Relaxed structures from a DFT study of interstitial F at the (112)[1-10] symmetric tilt grain boundary in θ-CuAl2

They can include metastable forms and reference structures, such as a clean host or a free molecule. Learned potentials proposed many of the starting structures, and made any amorphous part.

A slab (Al92Cu46F), relaxed in r2SCAN with the first 26 atoms held:
139
Lattice="8.4873 4.8752 0 0 9.7504 0 0 0 36.73" pbc="T T F"
Al 4.653 9.861 16.33
Cu 5.326 12.283 16.344
Cu 1.134 2.365 16.442
Cu 1.128 7.278 16.404
Cu 5.34 7.372 16.353
Al 7.498 8.501 16.944
Al 7.402 13.268 17.236
Al 3.289 3.054 17.622
Al 3.202 7.982 17.62
Al 0.022 5.878 18.091
Al 8.321 5.877 18.073
Cu 2.542 5.522 18.235
Cu 2.274 10.495 18.33
Al 5.314 6.227 18.544
Cu 5.461 8.673 18.502
Al 5.428 11.358 18.605
Al 1.071 3.484 19.176
Al 1.094 8.432 19.334
Cu 7.394 7.242 19.864
Cu 7.496 12.094 19.878
Cu 3.29 2.313 19.969
Cu 3.291 7.186 19.957
Al 6.75 4.679 20.083
Al 3.899 9.619 20.14
Al 6.899 9.654 20.135
Al 3.986 4.658 20.159
Al 3.206 8.314 6.542
Al 3.201 3.481 6.976
Cu 3.199 6.042 7.179
Al 7.556 6.23 7.542
Al 7.324 11.101 7.535
Al 1.128 4.962 7.656
Al 5.26 4.968 7.691
Cu 1.134 7.435 7.791
Cu 5.271 7.442 7.805
Cu 1.138 2.538 7.92
Cu 5.265 12.293 7.929
Al 1.751 9.945 7.955
Al 4.642 9.949 7.975
Al 7.391 8.648 8.603
Al 7.492 13.517 8.594
Al 3.204 7.393 9.349
Al 3.205 2.399 9.469
Cu 1.094 3.789 10.004
Cu 5.314 3.794 10.023
Al 0.334 6.221 10.02
Al 6.065 6.236 10.045
Cu 1.069 8.615 10.009
Cu 5.326 8.625 10.04
Al 0.317 1.347 10.062
Al 6.085 11.107 10.079
Al 3.203 5.055 10.68
Al 3.196 9.832 10.71
Al 7.442 8.579 11.435
Al 7.439 13.451 11.435
Al 1.839 2.513 12.096
Cu 1.077 4.946 12.101
Cu 5.318 4.961 12.129
Al 1.843 7.389 12.087
Al 4.543 7.403 12.112
Cu 1.066 9.821 12.105
Cu 5.323 9.841 12.145
Al 4.559 12.283 12.118
Al 7.44 6.227 12.747
Al 7.441 11.098 12.753
Al 3.197 4.882 13.522
Al 3.193 9.729 13.518
Al 0.258 3.646 14.15
Cu 1.067 1.268 14.181
Al 6.098 3.705 14.21
Cu 1.061 6.145 14.173
Cu 5.324 6.172 14.212
Al 0.272 8.526 14.165
Al 6.088 8.586 14.226
Cu 5.316 11.037 14.229
Al 3.189 2.526 14.852
Al 3.193 7.406 14.863
Al 7.441 5.95 15.543
Al 7.454 10.95 15.558
Al 1.778 4.775 16.071
Al 1.818 9.681 16.084
Al 4.599 4.947 16.24
Al 1.145 1.107 20.708
Al 1.181 5.893 20.694
Al 5.378 7.303 21.402
Al 5.4 12.122 21.377
Cu 7.51 6.044 22.045
Al 2.469 3.54 22.132
Cu 3.279 6.019 22.129
Al 2.49 8.419 22.139
Al 8.304 8.433 22.096
Cu 3.273 10.899 22.146
Cu 7.546 10.932 22.103
Al 8.308 13.33 22.072
Al 5.396 4.729 22.737
Al 5.404 9.62 22.79
Al 1.153 1.228 23.535
Al 1.159 6.114 23.539
Cu 7.526 4.85 24.132
Al 4.026 2.392 24.229
Cu 3.253 4.822 24.206
Al 4.032 7.276 24.23
Al 6.762 7.275 24.18
Cu 3.288 9.697 24.218
Cu 7.532 9.707 24.171
Al 6.731 12.152 24.165
Al 1.151 3.569 24.884
Al 1.177 8.473 24.886
Al 5.372 4.904 25.502
Al 5.411 9.818 25.628
Al 8.391 6.105 26.206
Al 8.289 10.998 26.224
Cu 7.534 13.351 26.199
Cu 3.257 3.625 26.32
Al 2.516 6.105 26.29
Cu 3.277 8.52 26.35
Cu 7.505 8.525 26.27
Al 2.599 10.958 26.326
Al 5.35 7.281 26.951
Al 5.392 12.158 27.001
Al 1.134 3.577 27.739
Al 1.052 8.591 27.755
Al 6.551 4.977 27.873
Cu 7.444 7.249 28.361
Al 7.245 9.74 28.448
Al 3.456 4.787 28.532
Cu 3.316 7.237 28.529
Cu 3.307 2.346 28.56
Al 3.395 9.656 28.644
Cu 7.428 12.284 28.603
Al 1.099 6.116 28.748
Al 1.039 1.203 29.024
Cu 5.422 8.519 29.483
Cu 5.362 3.687 29.569
Al 5.357 11.062 29.71
Al 5.201 6.166 29.937
Al 7.589 4.585 30.301
Al 7.448 7.252 30.765
F 8.104 8.113 32.015
